Simulation summary

CsSbTe4 (No. 14), temperature: 300 by r2SCAN+rVV10 -> largest principal value of the r2SCAN BTE lattice thermal conductivity tensor at 300 K 0.62 W m-1 K-1, κ_L (avg., isotopically pure, 300 K, r2SCAN-BTE) 0.43 W m-1 K-1, proportion of heat-carrying phonon scattering due to four-phonon interactions in an r2SCAN BTE calculation at 300 K 11.0 %, Λ_50 at 300 K (phonon BTE, r2SCAN) 6.2 nm, r2SCAN phonon thermal conductivity in the a direction at 300 K from Boltzmann transport theory 0.61 W m-1 K-1, r2SCAN lattice thermal conductivity κ_L in the b direction at 300 K from the phonon Boltzmann equation 0.24 W m-1 K-1
Ba2Pd (No. 123) by PBEsol -> calculated bandgap 0.0 eV
Dy3GaSn4 (No. 174) by r2SCAN -> volume 25 A^3/atom
AlTe (P-3m1), carriers: electrons by PBEsol, with the gap widened to HSE06's -> optical dielectric constant ε_∞ with the gap opened to match HSE06 7.2, total (electronic + ionic) dielectric constant with the gap shifted to that of HSE06 8.8
Sc3TiRh4AsTe3 (No. 111), gap: G0W0, wavelength: 365, period: 100, width: 30, height: 150 by Meep, on r2SCAN with the gap of G0W0@r2SCAN -> wire-grid polarizer extinction ratio at 365 nm 36.1 dB, WGP transmittance at 365 nm 63 %
CaGeN2 (No. 29) by r2SCAN -> enthalpy of formation -0.8 eV atom⁻¹
Ti2Nb3Co4CuGe5 (No. 119) by r2SCAN -> modulus of rigidity 99 GPa, modulus of elasticity 251 GPa
Sn17Ge2 (No. 1) by HSE06 -> calculated bandgap 0.0 eV
Be5CO5 (Imm2) by r2SCAN -> volume 7 A^3/atom
dititanium carbide (No. 136) by r2SCAN -> B_0 194 GPa
TbRe4Ge2 (Cmmm) by r2SCAN with the coupling to phonons -> γ (r2SCAN) 17.26 mJ/(mol K²)
spinel nickel germanate by r2SCAN+U -> calculated min. direct gap 2.82 eV, calculated electronic band gap E_g with SOC included 2.82 eV
ZnGa3Al2As6 (No. 115) by r2SCAN -> modulus of rigidity 36 GPa, modulus of elasticity 92 GPa
InTa3Se2 (No. 123) by PBEsol -> net magnetic moment μ 0.0 μB/atom
MnIr2Se4 (P2/m) by HSE06 -> calculated bandgap 0.3 eV
YLF (No. 88) by r2SCAN -> crystallographic density D_x 4.00 g/cm³, E_hull (compound itself excluded from the hull) -10 meV per atom, cohesive energy (E_coh) 5.59 eV atom⁻¹; vs experimental value: density = 3.99 g/cm³ (scheelite, 300 K)